Computed values

In experiments on CdF2 (fluorite, Fm-3m), the electron affinity is 4 eV (single crystal, photoemission yield). At the HSE06 level, the (110) surface of CdF₂ [P4₂/mnm, no. 136] (14.5-Å-thick slab) shows an electron affinity of 4.95 eV.
At the PBEsol level, the (100) surface of B₅P₂AsSb₂ [C2, no. 5] (15.3-Å-thick slab) shows an electron affinity of 4.48 eV.
According to HSEsol, the (110) surface of VTiO₄ [C222₁, no. 20] (13.8-Å-thick slab) has an electron affinity of 4.64 eV.
At the TM level, the (11-20) surface of AlZnSbTe [R3m, no. 160] (8.7-Å-thick slab) shows an electron affinity of 3.79 eV.
At the r²SCAN-L level, a two-dimensional (2D) nanosheet of NbMoVS₆ [Cm, no. 8] (layer number N = 1) shows an electron affinity of 5.82 eV.
According to r2SCAN, the (11-20) surface of KICl₂ [P6₃/mmc, no. 194] (12.5-Å-thick slab) has an electron affinity of 3.65 eV.
At the HSE12 level, the (100) surface of Ga6PAs5 [C2] (6.0 Å film) shows an electron affinity of 4.54 eV.
At the HSE06 level, the (001) surface of NbCa₂N₃ [C2/c, no. 15] (10.5-Å-thick slab) shows an electron affinity of 1.52 eV.